DFT results

[r2SCAN+rVV10] otherwise H-covered Si(110), reaction SiH2Cl2(g) → SiHCl2* + H* (dissociative adsorption) at two top atoms that surface each other across a trough (bare Si and bare Si), 1.25 nm² cell: product-state bond length of the newly formed Si–Si bond = 2.36 Å, H-Si bond length of the newly formed bond in the product = 1.49 Å